Calculated properties

| Compound | System | Theory | Remark | Result |
|---|---|---|---|---|
| amorphous 3:2:1 indium-gallium-zinc oxide | O atom (bonded to 2 Ga and 1 Zn; 3.22 Å from the defect) at interstitial H (charge -1; as a hydroxyl; nearest metals In at 2.6 Å, Ga at 2.6 Å, In at 2.6 Å, In at 2.6 Å and Ga at 2.9 Å) | HSE06 on r²SCAN geometries | such values missed their lab check; a learned potential made the glass; it may ionize in a larger cell; metals trap two of the electrons, and in HSE06 such forms are almost never as stable as charge +1 | oxygen-17 quadrupolar coupling C_Q 5.92 MHz |
| amorphous InZnO_x (In/Zn = 2/1) | O atom (bonded to 2 In and 1 Zn; 2.85 Å from the defect) at interstitial H (charge -1; as H on metal; nearest metals Zn at 1.7 Å, In at 1.9 Å, Zn at 2.8 Å, Zn at 3.0 Å and Zn at 3.4 Å) | HSE06 on r²SCAN geometries | such values missed their lab check; a learned potential made the glass; usually not the lowest form at this charge; includes a lasting rearrangement of the glass | oxygen-17 quadrupolar coupling C_Q 5.19 MHz |
| InGaZnO4 (amorphous, low density, 5.24 g/cm³) | O atom (bonded to 2 In and 1 Ga; 2.96 Å from the defect) at an O vacancy with one H 2.6 Å away (charge -1; as H on metal; the missing O was bonded to 2 In and 2 Zn; the metals nearest to the vacant site are In at 1.6 Å, In at 2.0 Å, Zn at 2.2 Å, Zn at 2.3 Å and Ga at 3.4 Å) | r²SCAN | such values missed their lab check; a learned potential made the glass; metals trap two of the electrons, and in HSE06 such forms are almost never as stable as charge +1 | oxygen-17 quadrupolar coupling C_Q 4.86 MHz; EFG asymmetry parameter η 0.63 |
| amorphous In-Zn oxide (In:Zn = 5:1) | O atom (bonded to 3 In; 3.91 Å from the defect) at an O vacancy holding one H (charge +1; as H on metal; the missing O was bonded to 3 In; nearest metals In at 2.1 Å, In at 2.3 Å, In at 2.4 Å, Zn at 3.1 Å and In at 3.8 Å) | LAK on r²SCAN geometries | such values missed their lab check; a learned potential made the glass | oxygen-17 quadrupolar coupling C_Q 3.21 MHz |
| amorphous GaZnO_x (Ga/Zn = 1/1) | O atom (bonded to 2 Ga and 1 Zn at 1.86 to 1.97 Å), pristine, quenched model 6 | r²SCAN with semicore states | such values missed their lab check; a learned potential made the glass | oxygen-17 quadrupolar coupling C_Q 5.24 MHz |
| amorphous 1:4:1 indium-gallium-zinc oxide | O atom (bonded to 2 Ga and 1 Zn at 1.84 to 2.08 Å), pristine, quenched model 4 | LAK on r²SCAN geometries | such values missed their lab check; a learned potential made the glass | oxygen-17 quadrupolar coupling C_Q 4.92 MHz |
| amorphous 1:3:2 indium-gallium-zinc oxide | O atom (bonded to 1 In, 1 Ga and 2 Zn; 2.92 Å from the defect) at an O vacancy holding one H (charge +1; as H on metal; the missing O was bonded to 2 Ga and 1 Zn; nearest metals Ga at 1.8 Å, Ga at 1.9 Å, Zn at 2.2 Å, Ga at 2.9 Å and Zn at 3.4 Å) | HSE06 on r²SCAN geometries | such values missed their lab check; a learned potential made the glass | oxygen-17 quadrupolar coupling C_Q -2.94 MHz |
| amorphous InGaO_x (In/Ga = 2/1) | O atom (bonded to 4 In; 3.89 Å from the defect) at interstitial H (charge +1; as a hydroxyl; nearest metals In at 2.6 Å, In at 2.6 Å, In at 2.8 Å, Ga at 2.8 Å and Ga at 3.0 Å) | r²SCAN | such values missed their lab check; a learned potential made the glass | oxygen-17 quadrupolar coupling C_Q 2.05 MHz; EFG asymmetry parameter η 0.83 |